[PBEsol] Zr5In3, slab model of the (110) surface, about 8 Å thick ({101} on the underlying tetragonal axes), with Al for the outermost In: D(E) averaged from about 0.2 eV below to about 0.2 eV above EF = 1.366 states/eV per atom
[HSE06+D3(BJ)] Sb6Se2Te7 in Cm, neutral point defect V_{Sb} (site 3 of 6), 45-atom cell, from the pure elements (remark: doubtful: it includes the strain energy of another functional's geometry): defect formation enthalpy ΔHf = 1.90 eV